DFT results

Q: What does r2SCAN give for Sc6Al2N [Fm-3m]?
A: The heat capacity at 50 K and constant volume is 33.3 J/(mol K), the heat capacity at 100 K and constant volume is 109.8 J/(mol K), the heat capacity at 200 K and constant volume is 179.1 J/(mol K), the heat capacity at 298 K and constant volume is 200.7 J/(mol K), the heat capacity at 600 K and constant volume is 217.8 J/(mol K) and the heat capacity at 1000 K and constant volume is 222.3 J/(mol K).

Task: estimate the r²SCAN+U result for tetragonal Ba<sub>2</sub>CoSbO<sub>6</sub> [I4/mmm].
Answer: heat capacity at 600 K and constant volume 236 J/(mol K)

Q: What does r2SCAN give for triclinic RbPt(SO<sub>4</sub>)<sub>2</sub> [P-1]?
A: The heat capacity at 50 K and constant volume is 56 J/(mol K), the heat capacity at 100 K and constant volume is 101 J/(mol K), the heat capacity at 200 K and constant volume is 161 J/(mol K), the heat capacity at 298 K and constant volume is 200 J/(mol K), the heat capacity at 600 K and constant volume is 259 J/(mol K) and the heat capacity at 1000 K and constant volume is 282 J/(mol K).

Task: estimate the r²SCAN+rVV10 result for monoclinic BiBr<sub>2</sub>Cl [C2/m].
Answer: heat capacity at 50 K and constant volume 55.2 J/(mol K), heat capacity at 100 K and constant volume 80.8 J/(mol K), heat capacity at 200 K and constant volume 94.0 J/(mol K), heat capacity at 298 K and constant volume 97.2 J/(mol K), heat capacity at 600 K and constant volume 99.2 J/(mol K) and heat capacity at 1000 K and constant volume 99.6 J/(mol K)